Calculated properties

Formula & Symmetry & System & Functional & Remark & Result \\
\hline
rhombohedral Rh$_3$Al$_4$ & R$\bar{3}$m, #166 & (0001) slab, d$_{slab}$ = 13.4 Å & HISS & - & electronic DOS in a window of about ±0.2 eV centered on the Fermi energy 0.388 states/eV per atom \\
FeNiAs & P31m & neutral Fe vacancy, 27-atom cell, from the pure elements & DFT (PBEsol) & not the ground state & energy of formation -0.16 eV \\
NaCl-type PuBi & - & (110) slab, d$_{slab}$ = 13.4 Å & DFT-LDA & not the ground state & work function Φ 3.99 eV \\
rock-salt HfC & Fm$\bar{3}$m, #225 & lithium substitutional on hafnium, 1 out of 16 & r2SCAN meta-GGA & - & electronic DOS in a window of about ±0.4 eV centered on the Fermi energy 0.240 states/eV per atom \\
TiRhAs & - & (110) slab, ~8 Å thick, indexed on the ordered crystal's axes, outermost As replaced by Bi & WC & - & work function Φ 3.92 eV \\
rhombohedral Ba$_2$Pt$_2$Al & R$\bar{3}$m, #166 & (10$\bar{1}$0) slab, d$_{slab}$ = 6.3 Å & r2SCAN meta-GGA & - & electronic DOS in a window of about ±0.2 eV centered on the Fermi energy 0.626 states/eV per atom \\
Sr2PtNiO6 & R-3 & (11-20) surface, 11.1 Å film & DFT (PBEsol) & - & surface energy 1.06 J m⁻² \\
SrIrZn2 & P63/mmc & (10-10) surface, 11.2 Å film & r2SCAN+D3(BJ) & - & electronic DOS in a window of about ±0.2 eV centered on the Fermi energy 0.387 states/eV per atom \\
rhombohedral Na$_2$TiTeO$_6$ & R$\bar{3}$, #148 & (11$\bar{2}$0) slab, d$_{slab}$ = 5.4 Å & HSE06 hybrid DFT & - & calculated energy band gap 4.16 eV \\
rhombohedral KRhF$_6$ & R$\bar{3}$, #148 & (11$\bar{2}$0) slab, d$_{slab}$ = 3.7 Å & DFT (PBEsol) & - & magnetic moment 0.25 μ_B/atom \\
cubic HfZr$_3$Ti$_4$Mn$_4$Ru$_4$ & P$\bar{4}$3m, #215 & - & DFT (PBEsol) & - & magnetic moment 0.06 μ_B/atom \\
tetragonal CaMgIn & P4/nmm, #129 & - & MACE-MPA-0 (machine-learned potential) & - & frequency of the lowest Γ-point optical mode (negative values denote imaginary frequencies) 65.91 cm-1 \\
tetragonal IrRhGe$_4$ & I4$_1$/amd, #141 & (100) slab, d$_{slab}$ = 8.3 Å & DFT-LDA & - & work function Φ 4.95 eV \\
rhombohedral MgCdZn$_2$Te$_4$ & R3m, #160 & (11$\bar{2}$0) slab, d$_{slab}$ = 11.0 Å & DFT (PBEsol) & - & surface energy 0.30 J m⁻² \\
triclinic NiTa$_2$F$_{12}$ & P$\bar{1}$, #2 & 2D sheet, 1 monolayer & r2SCAN meta-GGA & - & ionization potential 8.56 eV \\
AlB2-type PuB$_2$ & - & - & DFT-LDA & not the ground state & electronic DOS in a window of about ±0.4 eV centered on the Fermi energy 1.646 states/eV per atom; spin polarization P close to the Fermi level 65.07 %; highest spin moment of any atom 3.566 Bohr magnetons \\